Computed values

- rutile TiO2 with 1 Ge for Ti in 8 formula units, (110) film clamped to the lattice of MoO2, space group Cm, the ideal rutile cell's axes a ≤ b: GGA-PBEsol (remark: the same calculation in r2SCAN+rVV10 missed its lab check; for one orientation of the dopants; the cell is polar, so this may be a frozen ferroelectric's response; r2SCAN+rVV10 missed a lab check of how strain shifts anatase's soft mode; undoped rutile TiO2 comes out much too soft) frequency of the a-polarised soft phonon 127 cm⁻¹, soft-mode frequency (E ∥ b) 127 cm⁻¹, soft-mode frequency along the c axis 143 cm⁻¹, soft-mode fraction of the ionic dielectric constant along a 0.12, soft-mode fraction of the ionic dielectric constant along b 0.12, relative contribution of the soft mode to the lattice dielectric constant along c 0.24